intermetallic Ti2NbZn in P4/mmm, tetragonal; r2SCAN; D(E) averaged from about 0.4 eV below to about 0.4 eV above EF 0.962 states/eV per atom
Cm3CdO4 in Pm-3m, cubic; PBEsol (remark: not the ground state; doubtful); D(E) averaged from about 0.4 eV below to about 0.4 eV above EF 0.809 states/eV per atom; electron spin polarization in an energy window around EF -67.69 %
intermetallic Sc4Rh2CoZn in R-3m, rhombohedral; MS0; D(E) averaged from about 0.4 eV below to about 0.4 eV above EF 0.509 states/eV per atom
hafnium titanium aluminum carbide HfTi4Al2C3 in R3m, rhombohedral; optB86b-vdW; D(E) averaged from about 0.4 eV below to about 0.4 eV above EF 0.360 states/eV per atom
Fe2P-type Pt2Ge; LDA (VWN); D(E) averaged from about 0.4 eV below to about 0.4 eV above EF 0.244 states/eV per atom
intermetallic Ti6CuGa2 in P-62m, hexagonal, V_{Ga}^{0}, supercell of 27 atoms; LDA; D(E) averaged from about 0.4 eV below to about 0.4 eV above EF 1.463 states/eV per atom
Zr5N5O2 in C2/m, monoclinic, V_{O}^{0}, supercell of 36 atoms; HSE06; D(E) averaged from about 0.4 eV below to about 0.4 eV above EF 0.109 states/eV per atom
hafnium rhodium germanide HfRhGe in P31m, trigonal, Ga_{Ge} (next to 3 Hf and 6 Rh), sublattice concentration 1/9; AM05; D(E) averaged from about 0.4 eV below to about 0.4 eV above EF 0.585 states/eV per atom
Li2IrBr5Cl in P1, triclinic; r²SCAN+D3(BJ); D(E) averaged from about 0.4 eV below to about 0.4 eV above EF 0.651 states/eV per atom; energy relative to the composition-weighted average of Li2IrCl6 and Li2IrBr6 in their R-3 forms 1.702 meV atom⁻¹
Lu2Sc4Al2N in I4/mmm; HSE06; D(E) averaged from about 0.4 eV below to about 0.4 eV above EF 0.690 states/eV per atom; energy relative to the composition-weighted average of Sc6Al2N and Lu6Al2N in their Fm-3m forms 9.310 meV atom⁻¹
IrCoNiAl3 in Amm2; HSE06; D(E) averaged from about 0.4 eV below to about 0.4 eV above EF 0.189 states/eV per atom; electron spin polarization in an energy window around EF 29.70 %; maximum site-projected spin moment 1.454 μ_B
intermetallic Ru4Pt in P63/mmc, hexagonal, Pd_{Pt}, doped with 25% palladium; PBEsol; D(E) averaged from about 0.4 eV below to about 0.4 eV above EF 0.936 states/eV per atom
TaMoN in P4/nmm, Nb substituting for Ta, 1 in 8; r²SCAN+SOC; D(E) averaged from about 0.4 eV below to about 0.4 eV above EF 0.263 states/eV per atom
titanium niobium tungsten nitride TiNbW2N4 in Amm2, orthorhombic, C_{N} (next to 2 Nb, 1 Ti and 3 W), sublattice concentration 1/12; r²SCAN+rVV10; D(E) averaged from about 0.4 eV below to about 0.4 eV above EF 0.178 states/eV per atom
intermetallic IrPd3Al4 in R3, rhombohedral, V_{Ir}^{0}, supercell of 32 atoms; r2SCAN; D(E) averaged from about 0.4 eV below to about 0.4 eV above EF 0.351 states/eV per atom
La4As3Se in P2/c, neutral As-on-Se antisite, 32-atom cell; r²SCAN+D4; D(E) averaged from about 0.4 eV below to about 0.4 eV above EF 0.242 states/eV per atom
CaF2-type cobalt disilicide; optB86b-vdW; D(E) averaged from about 0.4 eV below to about 0.4 eV above EF 0.387 states/eV per atom
ytterbium copper arsenide YbCuAs2 in P4/nmm, tetragonal, Sn_{As} (8-fold site), sublattice concentration 1/16; HSE06; D(E) averaged from about 0.4 eV below to about 0.4 eV above EF 0.468 states/eV per atom
lanthanum platinum boride LaPt3B in P4mm, tetragonal, Au_{Pt} (9-fold site), doped with 8.33% gold; HSEsol; D(E) averaged from about 0.4 eV below to about 0.4 eV above EF 0.251 states/eV per atom
WMo7 in R-3m, neutral W vacancy, 32-atom cell; HSE06 (remark: doubtful); D(E) averaged from about 0.4 eV below to about 0.4 eV above EF 0.453 states/eV per atom
intermetallic MgIr2 in P63/mmc, hexagonal, V_{Ir}^{0} (6-fold site), supercell of 36 atoms; HSE06; D(E) averaged from about 0.4 eV below to about 0.4 eV above EF 0.516 states/eV per atom
yuanjiangite (AuSn), Ru_{Au}, sublattice concentration 1/16; HSE06; D(E) averaged from about 0.4 eV below to about 0.4 eV above EF 0.303 states/eV per atom
NbRh in Pmma, Cd substituting for Rh (site 2 of 2), 8.33% Cd; r²SCAN+SOC; D(E) averaged from about 0.4 eV below to about 0.4 eV above EF 0.833 states/eV per atom
hafnium germanide Hf2Ge in I4/mcm, tetragonal, Sc_{Hf}, sublattice concentration 1/16; PBEsol; D(E) averaged from about 0.4 eV below to about 0.4 eV above EF 0.515 states/eV per atom